Computed values

formula & space group & case & functional & remark & result \\
\hline
bare Ru(0001) & - & band of the Ru-O stretch of O bonded to Mo and Ru (one mode per cell) at the reacting site after the step MoO2Cl2 → MoOCl2* + O*, 1.0 nm² cell & rev-vdW-DF2 & the product may have lower forms & mean length of the stretching bonds 2.110 Å \\
silicon–yttrium neutral-atom pair in isolation & - & lowest electronic state found, head-on collision, vs. center-of-mass energy & scalar-relativistic ωB97M-V & not checked against measurements & distance of closest approach (at 1 eV) 1.890 Å; distance of closest approach (at 3 eV) 1.775 Å; distance of closest approach (at 10 eV) 1.558 Å; distance of closest approach (at 30 eV) 1.314 Å; distance of closest approach (at 100 eV) 1.031 Å; distance of closest approach (at 300 eV) 0.753 Å \\
zinc telluride (ZnTe) & - & interstitial tungsten atom (Wᵢ) & G0W0 from r2SCAN + r2SCAN+rVV10 relaxation energies & a lower state may be missing; spin-orbit coupling matters here, and is left out; less sure for a partly filled d or f shell; not converged with the cell's size; not checked against measurements & transition level above valence band (+1/0) 1.56 eV \\
amorphous SiO₂ bearing 4.1 OH groups per square nanometer & - & C atom (in C4H12N2Zr; bonded to 3 H and N; one of 4 alike) of the adsorbed product of the step O-H* + O-Zr(NMe2)3* → (O)2Zr(NMe2)2* + HNMe2 (earlier: Zr(NMe2)4 binds at O-H and loses NMe2 as HNMe2), at a coverage of 0.69/nm² & PBEsol ΔSCF on r2SCAN+rVV10 geometries & not checked against measurements; one small patch, and a learned potential made the glass; the surface is metastable, as it has a lower form; the product may have lower forms & core-level C 1s binding-energy shift (relative to C bonded to 3 H and N in gaseous Zr(NMe2)4) 0.17 eV \\
gas-phase reaction MoOBr4 → MoOBr3 + Br & - & - & CCSD(T)//PBE0-D3(BJ) & - & bond dissociation enthalpy at 298 K 128.0 kJ/mol \\
β-silicon nitride & - & interstitial tantalum atom (Taᵢ), charge +3, spin 1, about S6 symmetry, nucleus: Si with 4 N at 1.71 to 1.80 Å, 3.48 Å from the atom with the most spin, mean of 6 alike & HSE & - & net spin on the atom (in its Voronoi cell) 0.005 electrons; net s spin on the atom (in its PAW sphere) 0.002 electrons; net p spin on the atom (in its PAW sphere) 0.002 electrons \\
gas-phase dissociation Rh(OMe)2 → Rh(OMe) + OCH3 & - & - & B2GP-PLYP-D3(BJ)//ωB97X-D3(BJ) & not checked against measurements & bond dissociation energy at 0 K 3.07 eV \\
wurtzite CoO(0001) with 5.7 bridging OH per nm² (a model of cobalt's native oxide) & - & reaction [C2H3O2]* + Ru(EtCp)2 → EtCp* + [C2H3O2]Ru(EtCp)* (Ru(EtCp)2 = bis(ethylcyclopentadienyl)ruthenium) at a full inhibitor layer of acetic acid (bound by AcOH + OH* → C2H3O2* + H2O; 5.7 per nm²), less one molecule per cell,, 1.40 nm² cell, gas at 10 Pa & transition-state theory on HSE06-D3(BJ)//r2SCAN+rVV10 & not checked against measurements; from a constrained structure, not a true saddle; with estimated vibrations & log10 of the rate constant of the reaction from the adsorbed state in s⁻¹ (250 °C) -35.0 \\
M-phase (P21/c) HfO₂ (1̄01) film with 8 layers of metal ions and vacuum on both sides & - & 1 HCl(ads) per side per cell, cell area 35 Å² & PBEsol on r2SCAN+rVV10 geometries & not checked against measurements & surface energy (mean of both faces, relative to the crystal and free HCl at 0 K) 0.5 J/m²; energy relative to the bulk monoclinic (P21/c) phase and free HCl at 0 K 131.4 meV per cation; energy change from the bare film (per HCl taken up, negative if favorable) -2.187 eV \\
surface reaction CH₂NH₂_ads → CH₂NH_ads + H_ads on single-crystal Mo(111) & - & - & harmonic transition-state theory on optB88-vdW//rev-vdW-DF2 & the same calculation in rev-vdW-DF2 missed its lab check on barriers & log10 of the forward rate constant in s⁻¹ (200 °C) 5.4; log10 of the forward rate constant in s⁻¹ (300 °C) 6.8; log10 of the forward rate constant in s⁻¹ (400 °C) 7.7; log10 of the backward rate constant in s⁻¹ (300 °C, per site at unit coverages) 0.3 \\
Pd₂B & Pnnm & r2SCAN-relaxed structure, c < a < b & HSE06 + Boltzmann transport with a constant relaxation time & the same calculation in r2SCAN missed its lab check on Hall coefficients for a constant mean free path; so anisotropic that a polycrystal's value can lie far from the mean & ordinary weak-field Hall coefficient at 295 K (negative if electron-like) (field along a) 1.78 ×10⁻¹⁰ m³/C; ordinary weak-field Hall coefficient at 295 K (negative if electron-like) (field along b) -0.049 ×10⁻¹⁰ m³/C; ordinary weak-field Hall coefficient at 295 K (negative if electron-like) (field along c) 1.04 ×10⁻¹⁰ m³/C; ordinary weak-field Hall coefficient at 295 K (negative if electron-like) (averaged over directions) 0.924 ×10⁻¹⁰ m³/C \\
ferroelectric lithium niobate & - & substitutional antimony on the niobium site (Sb_Nb) & DD-RSH-CAM & this charge state isn't settled & distance from the Sb atom to its nearest neighbour, O (charge -2) 2.03 Å; displacement of the Sb atom from the lattice site (charge -2) 0.06 Å \\
amorphous InGaZnO4 (cooled at 270 K/ps) & - & Zn atom (bonded to 4 O; 3.80 Å from the defect) at an O vacancy holding one H (charge -1; as H on metal; the missing O was bonded to 2 In and 1 Ga; nearest metals Zn at 1.7 Å, In at 2.0 Å, In at 2.5 Å, Zn at 3.0 Å and Ga at 3.5 Å) & r²SCAN & not checked against measurements; a learned potential made the glass; it may ionize in a larger cell; metals trap two of the electrons, and in HSE06 such forms are almost never as stable as charge +1; without the cell's charged background, about 0.2 eV higher per unit of positive charge; with the core hole its sign may differ & initial-state Zn 1s binding-energy shift (relative to its element's mean in the defect-free film) 0.06 eV; initial-state Zn 1s binding-energy shift (relative to the same atom without the defect) 0.05 eV \\
amorphous Al2O3 with 7.2 OH per nm² & - & F atom (in a molecule with no bond to the surface; bonded to S; F-S 1.55 Å; one of 2 alike) of intact adsorbed SF4, coverage 0.90 per nm² & r2SCAN ΔSCF on r2SCAN+rVV10 geometries & its lab check passed, but had no case like this; one small patch, and a learned potential made the glass; the surface is metastable, as it has a lower form; partly dissociated, with a bond stretched by over 18%; at best metastable, as a reacted form is lower; less sure, as electrons probably drifted into a level that the hole pulls down & core-level F 1s binding energy (from the vacuum level of the adsorbate-free surface, calibrated to one measured line) 694.63 eV \\
acidic Ga–N hydrolysis (cluster: Ga(OH)₂(H₂O)-NH₂, model for: GaN, etchant: aq. H₃O⁺) & - & 3 extra explicit H2O, [etchant] = 1 M, hydrolysis pathway & ωB97M-V/SMD//B3LYP-D4 & this method missed its lab check; includes the metal's uptake of water; the metal may hold too few waters & electronic energy of the reactant complex relative to the separated reactants -78.4 kJ/mol; electronic energy of the transition state relative to the separated reactants (Ga-N breaks and H transfer) -28.2 kJ/mol; electronic energy of the product complex relative to the separated reactants -82.1 kJ/mol \\
gallium arsenide (GaAs) & - & interstitial lanthanum diffusion, path: the lowest for long-range travel, charge +3 & HSE & - & migration barrier 1.30 eV \\